First-principles data

When a surface O atom (bonded to 2 La, and to Hf of the adsorbate; 0.2 Å below the adsorbate-free surface's top heavy atom) beside the adsorbed product of the step O-H* + Hf(NEtMe)4 → O-Hf(NEtMe)3* + HNEtMe on hydroxylated hexagonal La$_{2}$O$_{3}$(0001) with a surface OH concentration of 10.0 × 10¹⁴ cm⁻² (at a coverage of 0.83/nm²) is calculated with r2SCAN+rVV10 (remark: one of several forms of this termination; the surface is metastable, as it has a lower form; the product may have lower forms), the internuclear distance of the oxygen-lanthanum bond is 2.50 Å and the d(O–Hf_ads) is 1.94 Å.